{"compound": "Fe₄CoGa₂", "space_group": "R3̄m, No. 166", "system": "substitutional Os impurity at the Fe site (OsFe) (next to 3 Co, 7 Fe and 4 Ga), 1 in 16", "method": "r²SCAN", "density of states within about 0.4 eV of the Fermi energy [states/eV per atom]": 0.611, "spin polarisation near the Fermi level [%]": -39.54, "maximum atom-resolved spin moment [Bohr magnetons]": 2.749}
{"compound": "Y₃Co₂Al₉", "space_group": "C2/m, No. 12", "system": "neutral Co-on-Y antisite (CoY) (17-fold site), 28-atom cell", "method": "HSE", "density of states within about 0.4 eV of the Fermi energy [states/eV per atom]": 0.403}
{"compound": "Lu₄NiGa₁₂", "space_group": "Im3̄m, No. 229", "system": "substitutional Zr impurity at the Lu site (ZrLu), 1 in 8", "method": "HSE", "density of states within about 0.4 eV of the Fermi energy [states/eV per atom]": 0.235}
{"compound": "RuNiCuAl₃", "space_group": "P3m1, No. 156", "system": "neutral Ni-on-Ru antisite (NiRu), 36-atom cell", "method": "rSCAN", "density of states within about 0.4 eV of the Fermi energy [states/eV per atom]": 0.396}